Crystal	Space group	Method	Result
RhIr3	Cmmm	r2SCAN meta-GGA	states at the Fermi level per eV per atom of its element (Rh 4d) 1.00; states at the Fermi level per eV per atom of its element (Ir 5d) 0.89
VFeRu3	P-1	r2SCAN meta-GGA	states at the Fermi level per eV per atom of its element (V 3d) 0.98; states at the Fermi level per eV per atom of its element (Fe 3d) 0.79; states at the Fermi level per eV per atom of its element (Ru 4d) 0.60
rhombohedral Y8AsTe4S3	#166	r2SCAN+rVV10	states at the Fermi level per eV per atom of its element (Y 4d) 0.46; states at the Fermi level per eV per atom of its element (As 4s) 0.004; states at the Fermi level per eV per atom of its element (As 4p) 0.046; states at the Fermi level per eV per atom of its element (Te 5s) 0.004; states at the Fermi level per eV per atom of its element (Te 5p) 0.057; states at the Fermi level per eV per atom of its element (S 3p) 0.032
tetragonal ScPd12Bi3	#123	r2SCAN meta-GGA	states at the Fermi level per eV per atom of its element (Sc 3d) 0.27; states at the Fermi level per eV per atom of its element (Pd 4d) 0.38; states at the Fermi level per eV per atom of its element (Bi 6s) 0.047; states at the Fermi level per eV per atom of its element (Bi 6p) 0.86
Sc5Ge4	C2/m	r2SCAN meta-GGA	states at the Fermi level per eV per atom of its element (Sc 3d) 0.55; states at the Fermi level per eV per atom of its element (Ge 4s) 0.007; states at the Fermi level per eV per atom of its element (Ge 4p) 0.12
monoclinic Ti6CoPd5	#12	r2SCAN meta-GGA	states at the Fermi level per eV per atom of its element (Ti 3d) 1.19; states at the Fermi level per eV per atom of its element (Co 3d) 0.45; states at the Fermi level per eV per atom of its element (Pd 4d) 0.28
hexagonal SrCo2Zn3	#191	r2SCAN meta-GGA	states at the Fermi level per eV per atom of its element (Sr 4d) 0.38; states at the Fermi level per eV per atom of its element (Co 3d) 0.46; states at the Fermi level per eV per atom of its element (Zn 3d) 0.007
TbGa3	Pm-3m	r2SCAN meta-GGA	states at the Fermi level per eV per atom of its element (Tb 5d) 0.45; states at the Fermi level per eV per atom of its element (Ga 4s) 0.12; states at the Fermi level per eV per atom of its element (Ga 4p) 0.27
orthorhombic Ti8Pt7Al15	#44	r2SCAN meta-GGA	states at the Fermi level per eV per atom of its element (Ti 3d) 0.32; states at the Fermi level per eV per atom of its element (Pt 5d) 0.066; states at the Fermi level per eV per atom of its element (Al 3p) 0.040
orthorhombic AGSe (AgGaSe2)	#31	r2SCAN+rVV10	states at the Fermi level per eV per atom of its element (Ag 4d) 0.020; states at the Fermi level per eV per atom of its element (Ga 4s) 0.003; states at the Fermi level per eV per atom of its element (Ga 4p) 0.003; states at the Fermi level per eV per atom of its element (Se 4p) 0.033
monoclinic TiV4Mo	#11	r2SCAN meta-GGA	states at the Fermi level per eV per atom of its element (Ti 3d) 0.78; states at the Fermi level per eV per atom of its element (V 3d) 0.64; states at the Fermi level per eV per atom of its element (Mo 4d) 0.39
tetragonal Ru2FeAl	#123	r2SCAN meta-GGA	states at the Fermi level per eV per atom of its element (Ru 4d) 0.93; states at the Fermi level per eV per atom of its element (Fe 3d) 0.47; states at the Fermi level per eV per atom of its element (Al 3p) 0.10
tetragonal Pr5Sn3	#140	r2SCAN meta-GGA	states at the Fermi level per eV per atom of its element (Pr 5d) 1.06; states at the Fermi level per eV per atom of its element (Sn 5s) 0.015; states at the Fermi level per eV per atom of its element (Sn 5p) 0.15
orthorhombic Fe3PdP2	#26	r2SCAN meta-GGA	states at the Fermi level per eV per atom of its element (Fe 3d) 0.36; states at the Fermi level per eV per atom of its element (Pd 4d) 0.12; states at the Fermi level per eV per atom of its element (P 3p) 0.076
D019 Fe3Ge	-	r2SCAN meta-GGA	states at the Fermi level per eV per atom of its element (Fe 3d) 0.54; states at the Fermi level per eV per atom of its element (Ge 4s) 0.051; states at the Fermi level per eV per atom of its element (Ge 4p) 0.31
monoclinic Bi3Te2Se2	#12	r2SCAN+rVV10	states at the Fermi level per eV per atom of its element (Bi 6s) 0.010; states at the Fermi level per eV per atom of its element (Bi 6p) 0.59; states at the Fermi level per eV per atom of its element (Te 5s) 0.033; states at the Fermi level per eV per atom of its element (Te 5p) 0.17; states at the Fermi level per eV per atom of its element (Se 4p) 0.12
orthorhombic TiTaRh	#63	r2SCAN meta-GGA	states at the Fermi level per eV per atom of its element (Ti 3d) 1.21; states at the Fermi level per eV per atom of its element (Ta 5d) 0.60; states at the Fermi level per eV per atom of its element (Rh 4d) 0.46
orthorhombic Ba2YbInSe5	#36	r2SCAN+rVV10	states at the Fermi level per eV per atom of its element (Ba 5d) 0.013; states at the Fermi level per eV per atom of its element (Yb 5d) 0.014; states at the Fermi level per eV per atom of its element (Yb 4f) 0.86; states at the Fermi level per eV per atom of its element (In 5s) 0.001; states at the Fermi level per eV per atom of its element (In 5p) 0.003; states at the Fermi level per eV per atom of its element (Se 4p) 0.12
BaLa2In3	P4/mmm	r2SCAN meta-GGA	states at the Fermi level per eV per atom of its element (Ba 5d) 0.71; states at the Fermi level per eV per atom of its element (La 5d) 0.95; states at the Fermi level per eV per atom of its element (La 4f) 0.072; states at the Fermi level per eV per atom of its element (In 5s) 0.045; states at the Fermi level per eV per atom of its element (In 5p) 0.37
Ti5TaN6	C2/m	r2SCAN meta-GGA	states at the Fermi level per eV per atom of its element (Ti 3d) 0.78; states at the Fermi level per eV per atom of its element (Ta 5d) 0.45; states at the Fermi level per eV per atom of its element (N 2p) 0.11
cubic AgNiTe	#216	r2SCAN meta-GGA	states at the Fermi level per eV per atom of its element (Ag 4d) 0.11; states at the Fermi level per eV per atom of its element (Ni 3d) 0.89; states at the Fermi level per eV per atom of its element (Te 5s) 0.038; states at the Fermi level per eV per atom of its element (Te 5p) 0.55
tetragonal Sc2Rh4InGa	#123	r2SCAN meta-GGA	states at the Fermi level per eV per atom of its element (Sc 3d) 0.16; states at the Fermi level per eV per atom of its element (Rh 4d) 0.11; states at the Fermi level per eV per atom of its element (In 5s) 0.004; states at the Fermi level per eV per atom of its element (In 5p) 0.17; states at the Fermi level per eV per atom of its element (Ga 4s) 0.004; states at the Fermi level per eV per atom of its element (Ga 4p) 0.13
tetragonal LaMg2GeSi	#107	r2SCAN meta-GGA	states at the Fermi level per eV per atom of its element (La 5d) 0.91; states at the Fermi level per eV per atom of its element (La 4f) 0.11; states at the Fermi level per eV per atom of its element (Ge 4s) 0.063; states at the Fermi level per eV per atom of its element (Ge 4p) 0.33; states at the Fermi level per eV per atom of its element (Si 3p) 0.34
NbVCo	Amm2	r2SCAN meta-GGA	states at the Fermi level per eV per atom of its element (Nb 4d) 0.77; states at the Fermi level per eV per atom of its element (V 3d) 0.89; states at the Fermi level per eV per atom of its element (Co 3d) 0.71